Computed values

We ran r²SCAN on Ge2WSe7 [P2] and found that its magnetic moment is 0.00 μB per atom. When Sc2MnAlBi [P1] is calculated with r²SCAN+rVV10, the formation energy is -0.51 eV per atom. We ran r²SCAN+rVV10 on HgGeMoBr₆ [P1̄] and found that its volume is 29.8 Å³ per atom. We ran r²SCAN+U on molybdenum pentoxide (Mo₂O₅) [P1̄] and found that its density is 4.17 g/cm³. When WCu₃ [Pbcm] is calculated with r²SCAN, the formation energy is 0.07 eV per atom. When Sc₆MnNi [Amm2] is calculated with r²SCAN, the density is 3.78 g/cm³, the energy above competing phases is 33 meV/atom, the cohesive energy is 4.13 eV/atom and the states at Fermi level is 0.93 per eV per atom. We ran diffusion Monte Carlo on cohesion (with LDA's fixed nodes) on Mg₃Te₂Se [Cc] and found that its cohesive energy by diffusion Monte Carlo is 3.27 eV per atom. We ran r²SCAN on Cu2Ti2O5 [P-1] and found that its magnetic moment is 0.00 μB per atom.